{"formula": "polar orthorhombic ZrO2 (space group 29) with a cation-site C fraction of 3.12%", "case": "relaxed lattice parameters and positions (zero stress), one Zr31CO64 SQS, no configurational averaging", "xc": "r²SCAN+rVV10", "mean C charge state from Bader partitioning, positive for electron loss [e]": 2.36, "mean Zr charge state from Bader partitioning, positive for electron loss [e]": 2.69, "mean O charge state from Bader partitioning, positive for electron loss [e]": -1.34}
{"formula": "C-doped tetragonal Hf0.5Zr0.5O2 (P42/nmc) with 6.25% of the cation sites substituted", "case": "relaxed lattice parameters and positions (zero stress), one Hf15Zr15C2O64 SQS, no configurational averaging", "xc": "r²SCAN+rVV10", "remark": "the tetragonal cell is distorted, and is tetragonal only on average", "mean C charge state from Bader partitioning, positive for electron loss [e]": 2.35, "mean Hf charge state from Bader partitioning, positive for electron loss [e]": 2.73, "mean Zr charge state from Bader partitioning, positive for electron loss [e]": 2.69, "mean O charge state from Bader partitioning, positive for electron loss [e]": -1.34}